First-principles data

We ran evGW0@PBEsol on 2H-ScCuO2 (space group P63/mmc) and found that its calculated maximum gap around the Fermi energy is 3.875 eV and its calculated HOMO-LUMO gap is 3.875 eV. As measured, ScCuO2 (phase not stated) has a band gap of 3.5 eV. We ran HISS on neutral interstitial fluorine (Fᵢ) in AgTeF₆ (space group Fm-3m, #225) (32-atom simulation cell) and found that its average DOS within approximately ±0.4 eV of the Fermi level is 0.299 states/eV per atom.